Computed values

- Sc4TiC4 (#87): MACE-MPA-0 (machine-learned potential) cell volume per atom 13.7 Å3/atom
- NOClF4 (#108): PBEsol+D3(BJ) cell volume per atom 12.6 Å3/atom
- CdSiPBi (I212121), +1.2% uniaxial strain along [010]: AM05 cell volume per atom 26.4 Å3/atom
- Ca5As5P3 (#8): optPBE-vdW cell volume per atom 24.7 Å3/atom
- LiYSSe (#160): r2SCAN meta-GGA cell volume per atom 21.7 Å3/atom
- Cu3Au-type Pt3Cd: HSE06 hybrid DFT cell volume per atom 16.0 Å3/atom
- SrRuIrSe6 (#149): optB88-vdW cell volume per atom 24.6 Å3/atom
- Ir2CuZn4 (#65): SevenNet-l3i5 (machine-learned potential) cell volume per atom 15.1 Å3/atom
- NbW2MoSi8 (Cmmm): MS0 cell volume per atom 13.7 Å3/atom
- Mo3CP2 (#155): SCAN cell volume per atom 13.0 Å3/atom
- NaTlCaS2 (#12): r2SCAN meta-GGA cell volume per atom 25.8 Å3/atom
- ordered Ga0.625Al0.375As (#38): DFT (PBEsol) cell volume per atom 22.7 Å3/atom